Calculations on Sr$_{2}$TiSnO$_{6}$ (Fm-3m, #225) (+2% equibiaxial strain in (001), other strain components zero) with DFT-PBEsol (remark: doubtful) yield a directionally averaged hole effective mass (harmonic mean) of 1.112 m0. With SCAN, we obtain for SnPb$_{3}$O$_{4}$ (I4mm, #107) (biaxially strained by +2.4% in the (001) plane) a directionally averaged hole effective mass (harmonic mean) of 2.733 m0. Calculations on Hf$_{2}$TiVO$_{8}$ (Cm, #8) (-2.25% strain applied along the [001] axis) with DFT-PBEsol (remark: doubtful) yield a directionally averaged hole effective mass (harmonic mean) of 5.779 m0. Calculations on RbCuMnS$_{2}$ (I-4m2, #119) (biaxially strained by -0.5% in the (100) plane) with DFT-PBEsol yield a directionally averaged hole effective mass (harmonic mean) of 1.132 m0, a maximum site-projected spin moment of 3.598 μB, an energy relative to the unstrained structure of 0.290 meV/atom and an average in-plane stress (tensile positive) of -0.435 GPa. Calculations on cubic LaAlO$_{3}$ (Pm-3m, #221) (-2% strain applied along the [110] axis) with PBE+D4 (remark: doubtful) yield a directionally averaged hole effective mass (harmonic mean) of 0.864 m0. Calculations on InGa$_{6}$AlN$_{8}$ (Cm, #8) (+1.5% strain applied along the [100] axis) with LAK yield a directionally averaged hole effective mass (harmonic mean) of 0.662 m0. With mBJ, we obtain for CaMgNH (I-4m2, #119) a directionally averaged hole effective mass (harmonic mean) of 1.076 m0. Calculations on Y3CF5 (P-62m) with DFT-PBE (remark: doubtful) yield a directionally averaged hole effective mass (harmonic mean) of 0.593 m0. Calculations on LiCu$_{3}$O$_{2}$ (R-3m, #166) with DFT-PBE yield a directionally averaged hole effective mass (harmonic mean) of 0.552 m0. Calculations on Ga$_{3}$NSe$_{3}$ (P-62m, #189) (under 3 GPa) with vdW-DF-cx yield a directionally averaged hole effective mass (harmonic mean) of 0.916 m0. Calculations on anatase TiO$_{2}$ (I4$_{1}$/amd, #141) with DFT-PBEsol yield a directionally averaged hole effective mass (harmonic mean) of 1.403 m0. Experiment gives TiO2 (I41/amd) a hole mass of 0.8 m_e (anatase, 298 K). With DFT-PBEsol, we obtain for KInP$_{2}$S$_{7}$ (C2, #5) (remark: doubtful) a directionally averaged hole effective mass (harmonic mean) of 1.088 m0. With DFT-PBE, we obtain for Ba$_{2}$ScTaO$_{6}$ (P4/mmm, #123) (remark: doubtful) a directionally averaged hole effective mass (harmonic mean) of 1.596 m0. Calculations on La$_{2}$YAlO$_{6}$ (C2/m, #12) with mBJ yield a directionally averaged hole effective mass (harmonic mean) of 1.443 m0. With DFT (r2SCAN), we obtain for Ga$_{2}$Al$_{3}$As$_{5}$ (I-4m2, #119) (under 6 GPa) a directionally averaged hole effective mass (harmonic mean) of 0.236 m0. Calculations on Li$_{2}$CaSiO$_{4}$ (I-42m, #121) (under 5 GPa) with DFT-PBEsol (remark: doubtful) yield a directionally averaged hole effective mass (harmonic mean) of 1.898 m0. Calculations on Al3InP4 (P-43m) (-0.5% biaxial strain in the (001) plane) with PBE+D3 yield a directionally averaged hole effective mass (harmonic mean) of 0.354 m0, an energy relative to the unstrained structure of 0.405 meV/atom and an average in-plane stress (tensile positive) of -0.593 GPa. Calculations on Sn$_{2}$CO$_{6}$ (C222, #21) with DFT-PBE (remark: doubtful) yield a directionally averaged hole effective mass (harmonic mean) of 4.812 m0. Calculations on ScGe$_{2}$SbTe$_{5}$ (P3m1, #156) with DFT (LDA) yield a directionally averaged hole effective mass (harmonic mean) of 0.142 m0. With DFT (LDA), we obtain for Ga2Al3P3As2 (Cm) (-4.5% biaxial strain in the (100) plane, other dimensions held) a directionally averaged hole effective mass (harmonic mean) of 0.268 m0, an energy relative to the unstrained structure of 58.98 meV/atom and an average in-plane stress (tensile positive) of -11.02 GPa. Calculations on Cd3ZnSeTe3 (R3m) (at 0.5 GPa) with DFT (LDA) yield a directionally averaged hole effective mass (harmonic mean) of 0.152 m0. With DFT-PBEsol, we obtain for GeSiO4 (C2) (-0.75% uniaxial strain along [100]) (remark: doubtful) a directionally averaged hole effective mass (harmonic mean) of 4.649 m0. Calculations on La$_{2}$ScAlO$_{6}$ (I4/m, #87) (biaxially strained by +1.5% in the (100) plane) with rSCAN yield a directionally averaged hole effective mass (harmonic mean) of 1.030 m0. With DFT (LDA), we obtain for GeSiS$_{2}$Se$_{2}$ (P1, #1) (ordering with P1 symmetry, 58% of pairs unlike) (remark: doubtful) a directionally averaged hole effective mass (harmonic mean) of 0.496 m0. Calculations on W$_{5}$S$_{6}$Se$_{4}$ (Cm, #8) with r2SCAN+D3(BJ) yield a directionally averaged hole effective mass (harmonic mean) of 0.715 m0. With r2SCAN+D3(BJ)-ATM, we obtain for Sc$_{2}$TaNbO$_{8}$ (I-4, #82) a directionally averaged hole effective mass (harmonic mean) of 1.812 m0. With rSCAN, we obtain for TiSi$_{6}$C$_{7}$ (R3m, #160) (+0.75% strain applied along the [0001] axis) a directionally averaged hole effective mass (harmonic mean) of 0.772 m0. Calculations on AlGa$_{3}$O$_{6}$ (Cm, #8) with rSCAN yield a directionally averaged hole effective mass (harmonic mean) of 3.174 m0. Calculations on LaLuGa$_{2}$O$_{6}$ (P4/mmm, #123) with DFT-PBEsol (remark: doubtful) yield a directionally averaged hole effective mass (harmonic mean) of 1.465 m0. With GLLB-SC, we obtain for Li$_{3}$As (P6/mmm, #191) a directionally averaged hole effective mass (harmonic mean) of 0.664 m0. With PBE+D3(BJ), we obtain for kochkarite (PbBi4Te7) (P-3m1) (+1.5% biaxial strain in the (0001) plane, other dimensions held) (remark: doubtful: the gap is so narrow that the bands may be inverted) a directionally averaged hole effective mass (harmonic mean) of 0.086 m0. With GLLB-SC, we obtain for Na$_{2}$Hf$_{3}$Cl$_{8}$ (R3m, #160) (biaxially strained by +4.5% in the (11-20) plane) (remark: doubtful) a directionally averaged hole effective mass (harmonic mean) of 2.247 m0.